Calculated properties

## ordered Sc0.25In0.25Al0.5N (11-20) surface (P3m1, trigonal), t_film = 8.3 Å
r2SCAN+D3(BJ) results
electron affinity (EA): 3.15 eV

## In2AlN3 (1 0 0) surface (Cmc21, orthorhombic), t_film = 10.3 Å
DFT (PBE) results
mean NN distance: 1.980 Å
slab thickness between the outermost nuclei: 8.344 Å
minimum interatomic distance: 1.890 Å

## α-quartz GeO2 (0001) surface (P3221, trigonal), t_film = 5.8 Å
HSE06@PBE results
computed band gap: 3.78 eV
experimental value: bulk GeO2 (hexagonal, quartz type, P3121): band gap 6.6 eV

## MnCo2Si, (110) surface slab, approx. thickness 8 Å, Ni instead of the outermost Co
DFT (PBEsol) results
net magnetization: 1.12 μB per atom

## L10 MnGa (P4/mmm), (110) surface, 15.3 Å film
DFT (PBEsol) results
net magnetization: 1.37 μB per atom

## orthorhombic Cd2SnO4 (0 1 0) surface, t_film = 14.9 Å
DFT (PBEsol) results
electron affinity (EA): 5.37 eV

## NiPtO4 (P2/m), sheet, 2 layers
rev-vdW-DF2 results
mean NN distance: 1.924 Å
vertical height h between the lowest and highest atoms: 6.204 Å
average interlayer spacing: 4.266 Å

## D022 HfAl3
r2SCAN meta-GGA results
density of electronic states g(E) within roughly 0.4 eV on either side of the Fermi level: 0.301 states/eV per atom